Calculated properties

aqueous [Mo(NO3)(H2O)5]²⁺ ion, octahedral, quartet, ligand bound by 1 O; ligand, in any protonation state: nitrate
functional: ωB97M-V/SMD//B3LYP-D4 with no outer waters
Wiberg bond order from Mo to the ligand's O: 0.43
lowest Wiberg bond order from Mo to water: 0.36
highest Wiberg bond order from Mo to water: 0.39